First-principles data

[r2SCAN] m-HfO₂, Liᵢ-Sn_{Hf} complex, total spin moment of 0 μB in the +1 charge state and 1 μB in the 0 charge state (remark: one charge is never the lowest (negative U); the host also self-traps holes; such values missed their lab check): spectral width of the emission at T = 0 K (h⁺ capture, initial q = 0) = 0.59 eV
[r2SCAN] HfO₄Zr (Pc), Hᵢ-W_{Hf} complex, overall spin moment 2 μB when the defect charge is -1, 1 μB when it is -2, metastable arrangement when it is -2 (remark: the host also self-traps holes; such values missed their lab check): spectral width of the emission at T = 0 K (h⁺ capture, initial q = -2) = 0.46 eV